Simulation summary

Compound, System, Method, Remark, q_Bader(attacked Zn) [e], AIM charge on the departing oxygen atom [e], Partial charge (Bader) on the molecule's Cl [e], Bader charge on the transferred H atom [e]
amorphous InGaZnO₄ network, "reaction Zn-O + HCl → Zn-Cl + H-O of one molecule with one Zn-O bond, at one 2.01 Å bond picked as typical, with the attacked Zn bonded to 4 O, and the leaving O to 2 Zn and 2 In at angles of 107°, 118° and 127° to the bond, in the product", r2SCAN+rVV10, a learned potential made the glass; other bonds change too; the molecule falls apart with no barrier, 1.24, -1.29, -0.68, 0.64